{"compound": "WMo6C7", "space_group": "P-6m2", "system": "at 2 GPa", "method": "revTPSS", "mean atomic volume [Å3/atom]": 10.3}
{"compound": "Ca2Zr2Se3Te3", "space_group": "Amm2", "method": "PBEsol", "calculated band gap E_g [eV]": 0.00}
{"compound": "MgZnSi2N4", "space_group": "Pc", "system": "+5.4% shear strain between [010] and [001]", "method": "PBE", "total energy per atom referenced to zero strain [meV per atom]": 10.81, "shearing stress (τ) [GPa]": 5.987}
{"compound": "Cu2CoSiS4", "space_group": "I-42m", "system": "-0.8% equibiaxial strain in (001)", "method": "PBEsol", "calculated band gap E_g [eV]": 0.00}